Calculated properties

formula & symmetry & theory & C_abs/V of a small sphere in water (400–700 nm) [μm²/μm³] & C_abs/V of a small sphere in water (700–1350 nm) [μm²/μm³] \\
\hline
hexagonal SrZnIn & No. 194 & r²SCAN & 30 & 5.3 \\
tetragonal Nb2VGa2 & No. 127 & r²SCAN & 12 & 4.9 \\
trigonal TbPuPBr2 & No. 156 & r2SCAN+rVV10 & 11 & 12 \\
tetragonal Sc4Pd5Al & No. 123 & r²SCAN & 30 & 6.6 \\
ScW6Mo5 & Immm & r²SCAN & 11 & 3.9 \\
hexagonal La2NiPdSb2 & No. 187 & r²SCAN & 15 & 4.3 \\
tetragonal PdAuZn5 & No. 123 & r²SCAN & 20 & 1.7 \\
rhombohedral Ti2GaC & No. 160 & r²SCAN & 13 & 6.2 \\
rhombohedral Y2SbS & No. 166 & r2SCAN+rVV10 & 15 & 14 \\
Er5Si3 & P63/mcm & r²SCAN & 15 & 4.8 \\
tetragonal CrFe2Ni9 & No. 123 & r²SCAN & 11 & 3.3 \\
orthorhombic CaPd2Zn10 & No. 69 & r²SCAN & 18 & 2.2 \\
La4Al13 & C2/m & r²SCAN & 12 & 3.5 \\
monoclinic HoNi2B2 & No. 15 & r²SCAN & 19 & 6.1 \\
tetragonal Sc4Mg3Ni & No. 123 & r²SCAN & 24 & 6.7 \\
tetragonal BaMg2PtZn & No. 107 & r²SCAN & 28 & 4.4 \\
monoclinic ordered CaTa0.5Nb0.5N2 & No. 10 & r²SCAN & 15 & 20 \\
orthorhombic Ta5Ge & No. 65 & r²SCAN & 12 & 4.0 \\
tetragonal Sc3Mg2Ru & No. 123 & r²SCAN & 20 & 6.0 \\
cubic CaNiSi & No. 198 & r²SCAN & 21 & 5.2 \\
trigonal Zr2CuAu3Al2 & No. 156 & r²SCAN & 12 & 4.7 \\
κ-Zr9Mo4O3 & - & r²SCAN & 12 & 3.8 \\
tetragonal CaBi2 & No. 141 & r2SCAN+rVV10 & 19 & 4.2 \\
monoclinic Er2FeSi2 & No. 12 & r²SCAN & 16 & 5.0 \\
CaMg2Zn9 & R-3m & r²SCAN & 8.7 & 3.3 \\
hexagonal Y3Mg3PtCuGa & No. 174 & r²SCAN & 22 & 5.5 \\
tetragonal Mg6ZnSn & No. 123 & r²SCAN & 8.8 & 2.3 \\
Zr4NiSi4 & C2/m & r²SCAN & 14 & 5.1 \\
Y2SnTe & R-3m & r2SCAN+rVV10 & 15 & 6.2 \\
MgNb5O8 & P4/m & r²SCAN & 17 & 5.2 \\
tetragonal BaTi2Nb2O6 & No. 123 & r2SCAN+U & 21 & 8.3 \\
tetragonal Sr2Rh4Sn3Bi & No. 115 & r²SCAN & 28 & 5.7 \\